Simulation summary

| Crystal | Symmetry | Theory | Result |
|---|---|---|---|
| monoclinic MoMgSe4 | P2/c, no. 13 | DFT-r2SCAN | Mo–neighbour distance averaged over the 6 closest atoms 2.519 Å |
| monoclinic Mo2Y5S12 | C2/m, no. 12 | DFT-r2SCAN | Mo–neighbour distance averaged over the 6 closest atoms 2.421 Å |
| monoclinic VMoReSe5Te | Cm, no. 8 | r2SCAN+D3(BJ) | Mo–neighbour distance averaged over the 6 closest atoms 2.581 Å; Re–neighbour distance averaged over the 6 closest atoms 2.503 Å |
| NbMo5CN5 | Pm | DFT-r2SCAN | Mo–neighbour distance averaged over the 6 closest atoms 2.185 Å |
| monoclinic ReMoS2Te2 | Cm, no. 8 | r2SCAN+D3(BJ) | Mo–neighbour distance averaged over the 6 closest atoms 2.502 Å |
| Mo2VSe5Te | Cm | r2SCAN+D3(BJ) | Mo–neighbour distance averaged over the 6 closest atoms 2.559 Å |